Calculated properties

Crystal & System & Functional & Remark & Result \\
\hline
diamond cubic Si & germanium-hydrogen pair (Ge(Si)–H(i)), μ_tot(q = +1) = 0 μB, μ_tot(q = 0) = 1 μB & HSE06 & one charge is never the lowest (negative U); such values missed their lab check & emission FWHM at 0 K for electron capture in charge state +1 0.07 eV; free-to-bound emission linewidth at 0 K (hole capture in charge state 0) 0.08 eV \\
a-InGaO (In:Ga = 2:1) & Ga atom (neighbours O at 1.81, 1.85, 1.85 and 1.99 Å; nearest metal In at 3.05 Å; 2.32 Å from the defect) at an O vacancy (charge +2; the missing O was bonded to 1 In and 2 Ga; nearest metals Ga at 2.3 Å, Ga at 2.4 Å, In at 2.4 Å, Ga at 3.1 Å and Ga at 3.1 Å) & HSE06 on r2SCAN geometries & such values missed their lab check; a learned potential made the glass; the structure isn't a minimum in HSE06; includes a lasting rearrangement of the glass & ⁷¹Ga quadrupole coupling constant (C_Q) 31.9 MHz; quadrupolar asymmetry 0.16 \\
formation of NbF4 and HF from NbF5 and a free H atom via gas-phase abstraction & - & ωB97M-V//ωB97X-D3(BJ) & - & transmission coefficient κ (Eckart tunneling, highest TS, 100 °C) 1.4; transmission coefficient κ (Eckart tunneling, highest TS, 200 °C) 1.2; transmission coefficient κ (Eckart tunneling, highest TS, 300 °C) 1.1; transmission coefficient κ (Eckart tunneling, highest TS, 400 °C) 1.1 \\
scission of surface-bound IrH(PF3)2 into surface-bound IrH(PF3) and PF3 on Ir(111) & - & rev-vdW-DF2 & this method puts whole depositions too far uphill & surface reaction energy ΔE, each adsorbate in its own cell -0.07 eV \\
BH2Br/W(110) adsorption system & - & detailed balance with unit sticking on rev-vdW-DF2 & this method missed its lab check on binding energies & log10 of the thermal desorption rate constant k_des in s⁻¹ at 200 °C -15.1; log10 of the thermal desorption rate constant k_des in s⁻¹ at 300 °C -9.5; log10 of the thermal desorption rate constant k_des in s⁻¹ at 400 °C -5.6 \\
chlorine-passivated silicon (001) surface with 2×1 periodicity & reaction GeH4(g) + Cl* → H* + GeH3Cl(g) (exchange with a surface group; the two bonds swap partners) at a surface Ge atom next to Ge, periodic surface cell, 2.36 nm² & r2SCAN+rVV10 & - & H–Ge distance for the bond formed in the reaction, in the product 1.53 angstrom \\
gas-phase dissociative ionization e⁻ + ReO(NMe2) → ReO + NMe2⁺ + 2 e⁻ & - & CCSD(T)//ωB97X-D3(BJ) & not checked against measurements; some of this molecule's thresholds have a large triples correction; a ground state's spin is unsure; lacks the spin-orbit correction; the ion is taken intact, though it has a lower isomer & minimum energy thermochemically required for the reaction at 0 K 12.84 eV \\
clean NiSi(010) (Pnma setting, b the shortest axis) & F atom (in F5W; bonded to W; F-W 1.89 Å) of reacted WF6 (split into F5W (on Si) and F (on Si)), surface concentration Γ = 0.89 nm⁻² & r2SCAN ΔSCF on r2SCAN+rVV10 geometries & its lab check passed, but had no case like this; the thin slab distorts; the surface is metastable, as it has a lower form; other products may be lower & E_B(F 1s) (E_F = 0, calibrated to one experimental line) 685.16 eV \\